Relaxed structures from a DFT study of interstitial H near the interface of orthorhombic HfO2(100) on amorphous Al2O3

They can include metastable forms and reference structures, such as a clean host or a free molecule. Learned potentials proposed many of the starting structures, and made any amorphous part.

A periodic cell (Al54HHf50O181, charge +1), relaxed in r2SCAN:
286
Lattice="11.2608 0 0 0.0512 11.2991 0 0 0 24.4026" pbc="T T T"
O 7.086 3.949 0.018
O 6.181 1.585 0.086
O 3.604 8.162 0.098
O 7.44 8.723 0.144
O 4.497 10.744 0.091
O 1.382 3.414 0.157
O 4.668 4.472 0.23
O 8.577 6.121 0.163
O 10.041 10.07 0.365
O 8.972 2.194 0.515
O 11.081 6.471 0.525
O 1.82 10.966 0.533
Hf 6.417 11.043 0.917
Hf 4.12 6.376 1.038
Hf 1.898 1.671 1.116
Hf 8.818 4.251 1.129
Hf 11.044 8.347 1.195
Hf 5.519 3.026 1.445
Hf 1.058 5.072 1.396
Hf 3.251 9.705 1.444
Hf 9.844 0.634 1.541
Hf 7.506 7.206 1.499
O 3.761 1.802 1.822
O 1.534 8.556 2.043
O 8.151 10.906 1.977
O 10.586 4.042 2.081
O 5.891 6.158 2.229
O 9.422 7.911 2.406
O 0.432 1.15 2.487
O 7.292 3.411 2.545
O 2.792 5.626 2.502
O 5.096 10.175 2.459
O 6.051 1.205 2.682
O 3.862 7.962 2.695
O 1.619 3.38 2.756
O 8.33 5.656 2.791
O 10.563 10.227 2.826
O 0.387 6.355 3.122
O 7.094 8.511 3.129
O 2.663 10.863 3.144
O 9.373 1.754 3.234
O 4.876 3.919 3.224
Hf 4.341 0.635 3.699
Hf 2.097 7.42 3.724
Hf 8.789 9.639 3.675
Hf 11.1 2.891 3.759
Hf 6.567 5.11 3.838
Hf 7.525 1.835 4.062
Hf 3.055 4.051 4.077
Hf 9.847 6.349 4.056
Hf 5.313 8.63 4.065
Hf 0.814 10.863 4.083
O 3.155 1.997 4.616
O 0.921 8.81 4.626
O 7.693 11.064 4.629
O 9.949 4.319 4.669
O 5.413 6.576 4.705
O 0.149 1.294 5.118
O 2.383 5.819 5.085
O 9.175 8.089 5.083
O 4.68 10.364 5.117
O 6.903 3.535 5.18
O 5.771 1.3 5.346
O 3.494 8.121 5.303
O 1.293 3.542 5.381
O 8.018 5.822 5.388
O 10.321 10.338 5.396
O 8.788 2.026 5.841
O 4.299 4.282 5.834
O 11.052 6.547 5.826
O 6.578 8.819 5.815
O 2.066 11.041 5.844
Hf 4.07 6.356 6.269
Hf 1.937 1.787 6.38
Hf 8.702 4.073 6.387
Hf 10.984 8.611 6.367
Hf 6.492 10.867 6.367
Hf 9.946 0.613 6.704
Hf 5.465 2.865 6.73
Hf 0.925 5.113 6.716
Hf 7.794 7.439 6.682
Hf 3.264 9.672 6.726
O 3.762 1.699 7.288
O 10.513 3.963 7.311
O 5.969 6.242 7.264
O 1.548 8.526 7.269
O 8.29 10.756 7.298
O 0.472 1.107 7.722
O 2.717 5.633 7.673
O 9.524 7.923 7.742
O 7.255 3.399 7.768
O 5.061 10.169 7.802
O 3.929 7.896 7.926
O 6.135 1.143 8.004
O 1.604 3.366 8.027
O 8.383 5.66 7.978
O 10.634 10.148 7.991
H 5.55 6.617 8.085
O 7.159 8.458 8.438
O 9.386 1.722 8.489
O 4.912 3.941 8.498
O 0.397 6.249 8.461
O 2.708 10.74 8.498
Hf 4.386 0.59 9.028
Hf 11.076 2.833 9.035
Hf 2.139 7.354 8.965
Hf 8.845 9.659 9.046
Hf 6.681 5.015 9.08
Hf 3.096 3.983 9.338
Hf 9.859 6.339 9.344
Hf 0.839 10.764 9.285
Hf 7.597 1.787 9.417
Hf 5.382 8.623 9.408
O 5.415 6.512 9.715
O 3.179 1.95 9.915
O 0.947 8.743 9.894
O 10.016 4.308 9.987
O 7.68 11.082 9.95
O 2.469 5.722 10.2
O 0.192 1.185 10.291
O 6.992 3.521 10.386
O 9.26 8.064 10.384
O 8.041 5.813 10.55
O 4.719 10.33 10.501
O 3.551 8.037 10.596
O 10.271 10.368 10.59
O 5.719 1.328 10.691
O 1.307 3.465 10.703
O 6.731 8.851 11.003
O 8.85 1.988 11.17
O 4.37 4.232 11.194
O 11.068 6.559 11.182
O 2.089 10.87 11.172
Hf 1.876 1.546 11.502
Hf 4.088 6.257 11.579
Hf 11.025 8.694 11.62
Hf 8.623 4.119 11.675
Hf 6.493 10.823 11.703
Hf 0.804 5.013 11.907
Hf 7.852 7.374 11.94
Hf 3.382 9.508 12.088
Hf 9.982 0.59 12.158
Hf 5.336 2.735 12.204
O 5.893 6.763 12.297
O 3.416 1.946 12.72
O 10.417 4.058 12.66
O 2.392 5.877 12.697
O 1.506 8.478 12.742
O 8.399 10.622 12.667
O 0.417 1.601 12.92
O 7.105 3.384 12.968
O 8.326 5.679 13.091
O 9.647 8.047 13.086
O 5.195 9.791 13.147
O 11.071 10.286 13.072
O 6.114 0.935 13.19
O 3.818 7.679 13.366
O 7.357 8.212 13.801
O 9.405 1.916 13.91
O 1.379 3.846 13.873
Al 5.61 7.733 13.864
O 2.853 10.405 13.864
Al 10.95 2.92 13.955
Al 2.119 7.122 14.009
O 4.423 3.748 14.105
Al 8.643 9.466 14.052
Al 2.893 2.859 14.155
Al 1.187 9.876 14.17
Al 7.908 2.701 14.364
O 0.327 6.318 14.399
Al 7.675 5.701 14.735
Al 10.156 7.315 14.695
Al 6.373 0.343 14.82
O 5.92 6.041 14.761
Al 4.194 9.924 14.98
Al 4.471 5.124 15.17
O 7.748 10.514 15.229
O 2.765 5.79 15.313
O 1.585 8.382 15.25
O 8.089 4.111 15.422
Al 0.983 4.929 15.378
O 5.229 8.482 15.449
O 10.007 9.012 15.353
O 6.95 1.824 15.493
O 2.316 2.096 15.528
O 10.79 3.823 15.582
O 0.756 10.944 15.596
O 8.905 6.577 15.709
O 4.984 0 15.774
Al 1.631 0.899 16.496
O 3.205 9.931 16.491
Al 10.957 9.932 16.556
Al 9.364 3.947 16.669
O 4.428 4.844 16.922
Al 2.203 8.616 16.914
Al 8.157 10.263 16.93
Al 6.074 8.106 16.965
Al 7.288 1.988 17.185
O 1.166 5.233 17.192
O 9.035 2.301 17.299
O 7.813 8.588 17.285
Al 2.923 5.651 17.448
O 6.621 6.421 17.389
O 9.755 10.844 17.418
Al 4.317 10.978 17.463
Al 8.528 6.863 17.628
O 7.23 0.29 17.719
O 0.439 1.375 17.737
O 3.107 7.373 17.727
O 2.783 0.673 17.839
O 0.721 9.16 17.779
Al 5.909 4.839 17.896
O 5.319 9.398 17.875
O 6.405 3.193 17.955
O 8.968 5.065 17.975
O 10.286 7.159 18.22
Al 10.042 1.157 18.257
Al 0.217 5.861 18.564
O 5.019 0.248 19.022
Al 1.626 1.124 19.147
O 3.103 5.36 19.269
Al 0.038 8.339 19.273
Al 6.876 0.116 19.439
O 1.218 7.013 19.452
Al 4.984 9.256 19.571
O 1.663 2.88 19.706
O 5.809 4.957 19.655
O 7.944 6.807 19.7
Al 3.057 7.254 19.723
O 10.162 2.157 19.775
O 10.812 4.775 19.778
O 4.973 7.508 19.836
O 3.201 9.214 19.806
O 8.778 0.217 19.923
Al 9 5.151 19.943
O 0.517 11.17 19.942
O 9.775 8.894 20.118
Al 3.047 3.898 20.207
O 4.427 2.834 20.272
O 8.073 3.719 20.302
Al 6.267 6.471 20.321
O 6.442 9.978 20.332
Al 4.408 1.091 20.429
O 6.787 1.625 20.354
Al 0.089 3.241 20.403
Al 6.236 3.379 20.408
O 2.723 0.594 20.51
Al 8.57 2.008 20.617
Al 10.216 10.572 20.638
Al 2.04 10.239 20.723
O 0.808 8.941 20.955
Al 8.855 7.693 21.12
O 9.263 5.997 21.566
O 3.021 7.176 21.77
O 4.987 0.318 21.944
O 2.526 4.3 21.909
O 7.712 8.701 22.05
O 0.22 2.781 22.108
O 6.372 6.26 22.06
Al 6.311 10.278 22.078
O 6.16 3.519 22.238
O 8.695 2.075 22.392
O 0.461 6.341 22.423
Al 0.276 8.098 22.387
O 2.758 10.097 22.404
O 10.247 10.573 22.388
O 5.266 8.893 22.529
Al 2.125 5.902 22.613
Al 3.567 8.547 22.774
Al 1.799 2.995 22.892
O 9.831 7.989 22.905
Al 3.64 0.163 23.096
Al 6.542 7.776 23.101
Al 7.21 2.489 23.323
Al 10.012 6.009 23.279
O 2.738 1.624 23.402
Al 10.146 2.486 23.405
Al 6.01 4.973 23.369
Al 8.815 9.581 23.384
O 7.413 10.871 23.363
O 9.999 4.237 23.774
O 0.821 8.927 23.81
Al 0.269 10.671 23.782
O 11.127 1.123 24.211
O 2.414 5.836 24.343
O 5.886 6.673 24.32

A periodic cell (Al54HHf50O181, charge +1), relaxed in r2SCAN:
286
Lattice="11.2608 0 0 0.0512 11.2991 0 0 0 24.4026" pbc="T T T"
O 7.087 3.942 0.013
O 6.185 1.572 0.085
O 3.603 8.152 0.099
O 4.489 10.743 0.087
O 1.375 3.415 0.151
O 4.668 4.463 0.233
O 8.567 6.128 0.169
O 7.415 8.736 0.169
O 10.035 10.068 0.366
O 8.978 2.188 0.523
O 11.074 6.468 0.542
O 1.81 10.963 0.539
Hf 6.419 11.018 0.906
Hf 4.118 6.36 1.033
Hf 1.895 1.676 1.111
Hf 8.818 4.246 1.129
Hf 11.044 8.348 1.206
Hf 5.516 3.01 1.443
Hf 1.055 5.069 1.404
Hf 3.229 9.697 1.43
Hf 9.846 0.628 1.542
Hf 7.511 7.209 1.514
O 3.76 1.789 1.815
O 8.151 10.898 1.994
O 10.59 4.024 2.074
O 1.528 8.535 2.059
O 5.894 6.172 2.229
O 9.421 7.907 2.43
O 5.094 10.14 2.431
O 0.44 1.14 2.488
O 7.294 3.392 2.534
O 2.797 5.62 2.511
O 6.044 1.183 2.678
O 3.835 7.95 2.7
O 1.633 3.376 2.751
O 8.331 5.644 2.787
O 10.578 10.21 2.821
O 0.393 6.329 3.147
O 2.67 10.842 3.148
O 9.381 1.734 3.241
O 4.881 3.915 3.219
O 7.099 8.491 3.206
Hf 4.333 0.628 3.695
Hf 8.808 9.633 3.691
Hf 11.12 2.88 3.756
Hf 6.566 5.104 3.842
Hf 2.098 7.387 3.768
Hf 7.525 1.826 4.037
Hf 5.261 8.61 4.004
Hf 3.061 4.067 4.088
Hf 9.842 6.33 4.071
Hf 0.819 10.857 4.083
O 3.159 1.992 4.609
O 0.941 8.805 4.648
O 7.657 11.018 4.644
O 9.965 4.29 4.659
O 5.42 6.567 4.686
O 0.15 1.285 5.123
O 2.406 5.813 5.12
O 9.137 8.079 5.125
O 4.724 10.353 5.097
O 6.919 3.523 5.162
O 5.763 1.333 5.329
O 3.553 8.095 5.35
O 1.308 3.536 5.374
O 8.075 5.772 5.366
O 10.316 10.325 5.385
O 8.763 1.978 5.836
O 4.31 4.273 5.836
O 11.051 6.543 5.832
O 2.077 11.041 5.834
O 6.502 8.75 5.932
Hf 1.949 1.788 6.382
Hf 8.723 4.018 6.386
Hf 4.215 6.323 6.381
Hf 10.977 8.602 6.378
Hf 6.49 10.988 6.385
Hf 9.954 0.598 6.715
Hf 5.473 2.885 6.734
Hf 0.965 5.116 6.715
H 5.866 8.674 6.663
Hf 3.24 9.66 6.721
Hf 7.868 7.277 6.763
O 6.073 6.205 7.24
O 3.778 1.678 7.277
O 10.544 3.927 7.283
O 1.54 8.524 7.28
O 8.282 10.743 7.293
O 0.486 1.093 7.723
O 2.747 5.63 7.697
O 5.083 10.141 7.743
O 7.252 3.397 7.758
O 9.562 7.894 7.791
O 6.141 1.138 7.988
O 1.623 3.359 8.02
O 8.456 5.623 7.969
O 3.929 7.906 7.956
O 10.622 10.148 7.989
O 7.172 8.42 8.446
O 9.384 1.733 8.477
O 4.899 3.947 8.487
O 0.415 6.222 8.462
O 2.716 10.723 8.498
Hf 4.381 0.562 9.026
Hf 11.083 2.833 9.026
Hf 6.61 5.121 9.002
Hf 2.145 7.343 8.983
Hf 8.831 9.661 9.059
Hf 0.838 10.756 9.286
Hf 7.589 1.832 9.419
Hf 3.093 3.987 9.355
Hf 9.89 6.346 9.378
Hf 5.388 8.516 9.422
O 5.351 6.477 9.816
O 3.183 1.929 9.903
O 0.935 8.735 9.894
O 7.686 11.098 9.943
O 10.031 4.311 9.985
O 2.44 5.713 10.225
O 0.191 1.181 10.285
O 6.965 3.565 10.355
O 9.268 8.08 10.407
O 8.034 5.844 10.518
O 4.73 10.291 10.473
O 3.521 8.021 10.625
O 10.273 10.376 10.588
O 5.716 1.323 10.67
O 1.311 3.45 10.697
O 6.747 8.841 10.999
O 8.837 2.005 11.154
O 4.329 4.212 11.206
O 11.068 6.563 11.193
O 2.091 10.863 11.166
Hf 1.877 1.54 11.498
Hf 8.593 4.137 11.64
Hf 4.085 6.245 11.611
Hf 11.02 8.705 11.628
Hf 6.492 10.813 11.681
Hf 0.802 5.004 11.902
Hf 7.858 7.374 11.95
Hf 9.973 0.599 12.149
Hf 3.381 9.501 12.089
Hf 5.335 2.731 12.184
O 5.889 6.776 12.322
O 10.398 4.062 12.645
O 3.413 1.941 12.718
O 2.368 5.882 12.714
O 8.396 10.621 12.658
O 1.497 8.488 12.754
O 0.41 1.606 12.909
O 7.098 3.381 12.951
O 8.312 5.675 13.08
O 9.652 8.049 13.099
O 5.195 9.779 13.14
O 11.063 10.3 13.075
O 6.106 0.925 13.172
O 3.807 7.678 13.389
O 7.362 8.214 13.814
O 9.397 1.913 13.9
Al 10.934 2.928 13.939
O 1.367 3.845 13.866
Al 5.609 7.746 13.871
O 2.853 10.409 13.864
Al 2.105 7.126 14.02
Al 2.891 2.867 14.145
O 4.417 3.762 14.093
Al 8.645 9.473 14.052
Al 1.185 9.883 14.17
Al 7.902 2.708 14.349
O 0.321 6.324 14.421
Al 7.67 5.71 14.728
Al 10.157 7.325 14.712
Al 6.369 0.344 14.807
O 5.916 6.048 14.774
Al 4.19 9.925 14.981
Al 4.468 5.127 15.172
O 7.75 10.524 15.226
O 2.757 5.785 15.326
O 1.575 8.391 15.259
O 8.079 4.116 15.41
Al 0.975 4.925 15.379
O 10.003 9.023 15.365
O 6.943 1.828 15.48
O 2.327 2.11 15.529
O 5.231 8.492 15.454
O 10.78 3.824 15.573
O 0.759 10.953 15.599
O 8.902 6.577 15.711
O 4.985 0 15.771
Al 1.641 0.91 16.49
O 3.204 9.932 16.494
Al 10.962 9.941 16.561
Al 9.353 3.959 16.656
O 4.427 4.844 16.924
Al 2.199 8.619 16.92
Al 8.161 10.269 16.926
Al 6.078 8.111 16.965
Al 7.283 1.989 17.174
O 1.157 5.223 17.197
O 9.031 2.31 17.279
O 7.815 8.595 17.287
Al 2.916 5.648 17.441
O 6.62 6.428 17.396
O 9.758 10.856 17.423
Al 4.32 10.977 17.461
Al 8.525 6.865 17.629
O 7.235 0.294 17.722
O 0.449 1.387 17.731
O 3.096 7.37 17.73
O 2.787 0.675 17.838
O 0.718 9.164 17.787
O 6.407 3.194 17.95
Al 5.909 4.841 17.893
O 5.317 9.396 17.878
O 8.959 5.066 17.974
Al 10.051 1.18 18.226
O 10.283 7.157 18.223
Al 0.211 5.856 18.567
O 5.02 0.246 19.019
Al 1.629 1.12 19.146
O 3.096 5.355 19.266
Al 11.295 8.335 19.277
Al 6.876 0.11 19.442
O 1.21 7.007 19.459
Al 4.977 9.25 19.571
O 1.655 2.873 19.711
O 5.807 4.956 19.653
O 7.939 6.806 19.704
Al 3.049 7.247 19.721
O 10.148 2.142 19.763
O 10.803 4.766 19.777
O 4.964 7.503 19.839
O 3.195 9.209 19.807
Al 8.993 5.147 19.944
O 0.517 11.169 19.944
O 8.752 0.201 19.961
O 9.772 8.89 20.124
Al 3.038 3.895 20.206
O 4.42 2.834 20.268
O 8.069 3.713 20.305
Al 6.262 6.469 20.32
O 6.435 9.968 20.332
Al 4.412 1.09 20.426
O 6.772 1.624 20.353
Al 0.076 3.228 20.397
Al 6.23 3.378 20.404
O 2.727 0.589 20.51
Al 8.558 1.995 20.619
Al 10.21 10.573 20.638
Al 2.036 10.236 20.724
O 0.806 8.937 20.96
Al 8.849 7.69 21.121
O 9.26 5.996 21.567
O 3.015 7.17 21.775
O 4.988 0.316 21.943
O 2.517 4.296 21.909
O 0.207 2.774 22.104
O 6.371 6.258 22.059
O 7.71 8.694 22.062
Al 6.309 10.272 22.075
O 6.149 3.517 22.235
O 8.687 2.072 22.395
O 0.455 6.34 22.435
Al 0.273 8.097 22.393
O 2.754 10.093 22.406
O 10.249 10.567 22.391
O 5.263 8.889 22.532
Al 2.12 5.896 22.616
Al 3.564 8.542 22.773
Al 1.787 2.989 22.886
O 9.828 7.987 22.915
Al 3.638 0.162 23.09
Al 6.534 7.771 23.107
Al 7.198 2.484 23.316
Al 10.006 6.01 23.283
O 2.729 1.619 23.399
Al 10.138 2.483 23.407
Al 6.011 4.97 23.367
Al 8.817 9.581 23.382
O 7.415 10.866 23.359
O 9.989 4.238 23.773
O 0.819 8.924 23.819
Al 0.265 10.668 23.783
O 11.126 1.12 24.21
O 2.41 5.829 24.348
O 5.88 6.663 24.317

A periodic cell (Al54HHf50O181, charge -1), relaxed in r2SCAN:
286
Lattice="11.2608 0 0 0.0512 11.2991 0 0 0 24.4026" pbc="T T T"
O 7.08 3.958 0.043
O 6.166 1.588 0.098
O 3.595 8.155 0.101
O 7.474 8.676 0.107
O 4.484 10.733 0.076
O 1.384 3.41 0.161
O 4.658 4.466 0.23
O 8.582 6.101 0.153
O 10.04 10.052 0.366
O 8.921 2.178 0.482
O 11.081 6.464 0.522
O 1.81 10.966 0.521
Hf 6.389 11.062 0.947
Hf 1.898 1.669 1.134
Hf 8.812 4.242 1.148
Hf 4.119 6.374 1.052
Hf 11.046 8.335 1.218
Hf 1.058 5.068 1.419
Hf 5.507 3.03 1.47
Hf 7.514 7.192 1.496
Hf 3.239 9.704 1.453
Hf 9.825 0.63 1.552
O 3.761 1.807 1.802
O 8.137 10.902 1.957
O 10.594 4.01 2.054
O 1.526 8.565 2.069
O 5.906 6.136 2.208
O 9.421 7.898 2.401
O 5.088 10.163 2.427
O 0.423 1.145 2.482
O 2.793 5.62 2.514
O 7.293 3.395 2.555
O 6.037 1.195 2.702
O 3.841 7.952 2.687
O 1.621 3.379 2.767
O 8.34 5.646 2.777
O 10.542 10.227 2.834
O 0.384 6.356 3.125
O 7.089 8.509 3.086
O 2.656 10.879 3.129
O 9.361 1.75 3.222
O 4.875 3.919 3.231
Hf 4.351 0.608 3.747
Hf 8.774 9.62 3.695
Hf 11.098 2.894 3.768
Hf 2.106 7.401 3.769
Hf 6.578 5.105 3.853
Hf 7.516 1.806 4.107
Hf 3.063 4.064 4.11
Hf 9.83 6.37 4.084
Hf 5.309 8.593 4.051
Hf 0.806 10.861 4.09
O 3.176 2.001 4.616
O 7.694 11.032 4.638
O 9.957 4.334 4.65
O 5.364 6.533 4.651
O 0.94 8.815 4.658
O 4.677 10.316 5.047
O 0.166 1.307 5.102
O 2.384 5.812 5.115
O 9.198 8.111 5.081
O 6.898 3.529 5.182
O 3.517 8.079 5.329
O 5.794 1.246 5.4
O 1.301 3.546 5.381
O 8.034 5.853 5.363
O 10.354 10.36 5.415
O 6.576 8.737 5.736
O 8.827 2.053 5.806
O 11.043 6.551 5.838
O 2.074 11.073 5.821
O 4.281 4.25 5.856
Hf 1.957 1.808 6.388
Hf 8.714 4.086 6.386
Hf 4.169 6.328 6.362
Hf 10.937 8.607 6.387
Hf 6.532 10.726 6.465
Hf 9.986 0.673 6.699
Hf 0.948 5.128 6.725
Hf 3.207 9.652 6.689
Hf 5.472 2.836 6.753
Hf 7.659 7.367 6.822
O 6.012 6.152 7.191
O 3.752 1.717 7.303
O 10.555 3.927 7.275
O 1.512 8.502 7.283
O 8.374 10.93 7.282
O 4.891 10.279 7.643
O 0.497 1.126 7.735
O 2.726 5.654 7.706
O 7.25 3.396 7.759
O 9.419 7.953 7.788
O 8.506 5.565 7.922
O 1.623 3.392 8.034
O 3.928 7.918 7.95
O 10.639 10.152 7.994
O 6.128 1.121 8.055
O 7.019 9.083 8.158
O 9.398 1.785 8.499
O 4.904 3.941 8.494
O 0.376 6.271 8.456
O 2.652 10.733 8.496
H 7.112 7.117 8.924
Hf 4.36 0.53 9.01
Hf 11.091 2.858 9.036
Hf 6.628 5.177 8.991
Hf 2.147 7.358 8.982
Hf 8.834 9.746 9.023
Hf 9.841 6.37 9.343
Hf 0.828 10.772 9.292
Hf 7.574 1.866 9.392
Hf 3.114 3.991 9.356
Hf 5.489 8.366 9.362
O 5.178 6.357 9.821
O 3.176 1.937 9.91
O 0.942 8.752 9.912
O 10.07 4.341 10.008
O 7.742 11.164 9.994
O 2.382 5.705 10.236
O 0.187 1.192 10.305
O 6.953 3.581 10.364
O 9.253 8.112 10.378
O 4.77 10.236 10.428
O 8.071 5.812 10.561
O 3.506 8.005 10.629
O 10.278 10.392 10.602
O 5.697 1.31 10.686
O 1.309 3.441 10.709
O 6.798 8.815 10.921
O 8.852 2.038 11.172
O 4.282 4.192 11.247
O 11.036 6.592 11.191
O 2.118 10.875 11.176
Hf 1.89 1.554 11.498
Hf 8.603 4.121 11.648
Hf 4.052 6.23 11.622
Hf 11.014 8.711 11.612
Hf 6.496 10.803 11.636
Hf 0.779 5.024 11.853
Hf 7.877 7.364 11.941
Hf 3.397 9.494 12.047
Hf 9.979 0.609 12.124
Hf 5.337 2.717 12.163
O 5.885 6.8 12.29
O 3.419 1.932 12.738
O 10.408 4.082 12.66
O 2.321 5.888 12.722
O 8.399 10.621 12.651
O 1.492 8.496 12.756
O 0.41 1.608 12.915
O 7.085 3.382 12.96
O 8.315 5.676 13.101
O 9.654 8.05 13.102
O 5.21 9.737 13.116
O 11.056 10.303 13.085
O 6.109 0.898 13.157
O 3.8 7.66 13.4
Al 5.61 7.766 13.841
O 7.369 8.217 13.801
O 9.4 1.93 13.912
Al 10.94 2.934 13.935
O 1.372 3.839 13.894
O 2.872 10.398 13.852
Al 2.09 7.136 14.016
Al 8.655 9.476 14.029
O 4.411 3.772 14.112
Al 1.198 9.886 14.144
Al 2.896 2.868 14.153
Al 7.899 2.709 14.346
O 0.311 6.336 14.457
Al 7.659 5.707 14.731
Al 10.138 7.321 14.713
Al 6.381 0.328 14.786
O 5.912 6.059 14.766
Al 4.195 9.914 14.966
Al 4.464 5.142 15.171
O 7.762 10.514 15.221
O 2.753 5.796 15.342
O 1.574 8.4 15.26
O 8.065 4.113 15.421
Al 0.972 4.926 15.378
O 5.247 8.492 15.448
O 9.993 9.015 15.377
O 6.951 1.809 15.468
O 2.36 2.1 15.544
O 10.775 3.827 15.583
O 0.771 10.949 15.593
O 8.886 6.575 15.722
O 5.051 11.284 15.76
Al 1.646 0.903 16.484
O 3.22 9.919 16.488
Al 10.977 9.93 16.547
Al 9.348 3.954 16.654
O 4.431 4.853 16.926
Al 2.207 8.615 16.914
Al 8.182 10.258 16.914
Al 6.084 8.109 16.959
Al 7.287 1.975 17.159
O 1.161 5.209 17.204
O 9.033 2.303 17.279
O 7.818 8.592 17.296
Al 2.915 5.646 17.435
O 6.619 6.425 17.402
O 9.776 10.849 17.417
Al 4.33 10.971 17.451
Al 8.525 6.858 17.634
O 7.253 0.281 17.713
O 0.456 1.388 17.727
O 3.095 7.367 17.737
O 2.783 0.65 17.833
O 0.726 9.157 17.785
O 6.408 3.189 17.913
Al 5.912 4.832 17.893
O 5.32 9.388 17.885
O 8.962 5.058 17.978
Al 10.057 1.174 18.219
O 10.288 7.147 18.221
Al 0.214 5.845 18.566
O 5.031 0.282 18.989
Al 1.634 1.108 19.141
O 3.101 5.346 19.268
Al 0.039 8.329 19.273
Al 6.872 0.109 19.43
O 1.211 6.995 19.459
Al 4.98 9.221 19.576
O 1.664 2.862 19.71
O 5.822 4.936 19.656
O 7.949 6.797 19.7
Al 3.049 7.234 19.728
O 10.154 2.131 19.76
O 10.81 4.751 19.773
O 4.97 7.479 19.84
O 3.201 9.194 19.807
Al 9 5.137 19.944
O 0.52 11.162 19.941
O 8.752 0.192 19.956
O 9.778 8.886 20.111
Al 3.041 3.889 20.215
O 6.775 1.621 20.344
O 4.426 2.834 20.295
O 8.077 3.703 20.3
Al 6.276 6.454 20.321
O 6.412 9.982 20.329
Al 4.421 1.085 20.422
Al 0.083 3.215 20.398
Al 6.24 3.373 20.448
O 2.737 0.575 20.493
Al 8.561 1.984 20.615
Al 10.211 10.565 20.639
Al 2.042 10.227 20.723
O 0.811 8.928 20.953
Al 8.866 7.685 21.128
O 9.269 5.981 21.56
O 3.019 7.165 21.775
O 4.981 0.31 21.939
O 2.515 4.296 21.912
O 7.705 8.698 22.024
O 0.217 2.766 22.103
O 6.384 6.241 22.056
Al 6.306 10.271 22.082
O 6.186 3.503 22.265
O 8.699 2.06 22.381
O 0.461 6.333 22.423
Al 0.276 8.091 22.391
O 2.759 10.085 22.396
O 10.253 10.564 22.388
O 5.266 8.876 22.521
Al 2.124 5.896 22.628
Al 3.568 8.539 22.783
Al 1.79 2.99 22.901
O 9.825 7.981 22.877
Al 3.632 0.158 23.093
Al 6.55 7.763 23.094
Al 10.012 5.99 23.287
O 2.727 1.616 23.385
Al 7.253 2.48 23.383
Al 10.14 2.473 23.403
Al 6.007 4.963 23.387
Al 8.806 9.569 23.391
O 7.403 10.857 23.37
O 9.993 4.219 23.768
O 0.816 8.916 23.814
Al 0.261 10.664 23.796
O 11.105 1.118 24.216
O 5.869 6.669 24.305
O 2.41 5.831 24.354
